First-principles data

Compound; Theory; ZPE change on adsorption [eV]; Total net Bader charge summed over the adsorbate atoms [e]; Work function change upon adsorption at one adsorbate per 0.92 nm² [eV]; Upper end of the adsorbate's harmonic vibrational spectrum [cm^-1]
SiF4 adsorbed on Si-terminated ZrSi2(021) (axes c < a < b); rev-vdW-DF2; 0.01; -0.08; 0.02; 980